Simulation summary

[VASP (PBEsol with hybrid band edges)] BP grown at 1100 °C (anion share 1) with Be at a doping level of 10^17.4 cm⁻³ (remark: in holes, at the solubility limit): common logarithm of the doping limit per cubic centimetre = 18.03
[r²SCAN+rVV10] BaMgZnI6 in Pc: mean atomic volume = 38.7 Å³/atom